| Formula | Symmetry | Case | Theory | Remark | Result |
|---|---|---|---|---|---|
| MgCu₂HfTe₄ | I-42m, #121 | -3% biaxial strain parallel to (001), zero out-of-plane strain | r2SCAN | - | lowest optical phonon frequency at Γ (imaginary shown as negative) 35.69 cm^-1 |
| TiAu₄ | I4/m, #87 | - | MACE-MPA-0 (machine-learned potential) | - | atomic volume 17.4 Å3/atom |
| K₂NaPO₄ | I-4, #82 | constrained to the K₂NaSbO₄ lattice | LDA | doubtful: it relaxed to a cell whose proportions differ from the given one's by over 8% | calculated direct gap E_g,dir 3.603 eV |
| Au₂NiIn | I-4m2, #119 | - | r2SCAN | - | ρλ figure of merit for basal-plane transport 11.57 10⁻¹⁶ Ω m²; ρλ along the c-axis 7.737 10⁻¹⁶ Ω m² |
| Au₅Al | P4/mmm, #123 | - | r2SCAN | - | atomic volume 17.0 Å3/atom |
| SrPdCu2 | R-3m | on the lattice of SrAgCu2 | WC | doubtful | density of states N(E) averaged over approximately E_F ± 0.2 eV 0.394 states/eV per atom |
| Zr4C5 | I4/m | - | SCAN | - | density of states N(E) averaged over approximately E_F ± 0.2 eV 0.423 states/eV per atom |
| W₄AlGe | I422, #97 | - | LDA | doubtful: it includes the strain energy of another functional's geometry | E_f 0.18 eV/atom |
| YGaO₂Te | P4mm, #99 | - | PBEsol | - | E_f -2.14 eV/atom |
| AgAl₇ | C2/m, #12 | - | TM | - | density of states N(E) averaged over approximately E_F ± 0.2 eV 0.381 states/eV per atom |
| CaCu₂SiS₄ | I-42m, #121 | - | optPBE-vdW | without LO-TO splitting | top zone-centre optical mode 488 cm^-1 |
| Ta₂FeCoNi₄ | Cmmm, #65 | - | PBEsol | without LO-TO splitting | top zone-centre optical mode 270 cm^-1 |
| Au₃BiS₄ | I-42m, #121 | - | r2SCAN+SOC | - | E_f 0.07 eV/atom |
| Cu₂ZnSnSeSTe₂ | Cm, #8 | - | MACE-MPA-0 (machine-learned potential) | - | G_H 18.19 GPa; Young's modulus (Voigt–Reuss–Hill average) 48.52 GPa; Poisson's ratio from the Hill-averaged bulk and shear moduli 0.334; polycrystalline P-wave velocity 3.655 km/s; transverse sound velocity v_t of the polycrystalline aggregate 1.826 km/s; θ_D^el 206.5 K |
| Ta3S | Pm-3n | - | OFR2 | - | atomic volume 16.3 Å3/atom |
| BaPt₃ | R-3m, #166 | - | LDA | doubtful | density of states N(E) averaged over approximately E_F ± 0.2 eV 0.563 states/eV per atom; Fermi-surface average of v_F 5.604 10⁵ m/s |
| AgCu₂Sn₂ | P-6m2, #187 | - | PET-OMat-S (machine-learned potential) | - | lowest optical phonon frequency at Γ (imaginary shown as negative) -42.52 cm^-1 |
| CuIn₂PSe₂ | I-4m2, #119 | pressurized to 4 GPa | PBEsol | - | atomic volume 23.2 Å3/atom |
| Sr2Ru4Ge2AsP | Amm2 | - | PBEsol | - | K_0 95 GPa |
| TaNi | P4/nmm | +1.5% biaxial strain in the (001) plane | vdW-DF | without LO-TO splitting | top zone-centre optical mode 219 cm^-1 |
| Pb₂SeS | P4mm, #99 | - | rev-vdW-DF2 | - | largest normal-mode wavenumber at the simulation cell's Brillouin-zone center 197.4 cm^-1 |
| Ta₄CN₃ | P2/m, #10 | - | PBEsol | - | K_0 357 GPa |
| YRh₂NiB | P4/mmm, #123 | - | HSE06 | - | density of states N(E) averaged over approximately E_F ± 0.2 eV 0.051 states/eV per atom; G_H 86.78 GPa; Young's modulus (Voigt–Reuss–Hill average) 225.6 GPa; elastic stiffness constant C11 351.7 GPa; elastic stiffness constant C12 125.7 GPa; elastic stiffness constant C13 106.6 GPa |
| Sn₃CuO₄ | Amm2, #38 | - | r2SCAN+rVV10 | - | calculated energy gap 0.00 eV |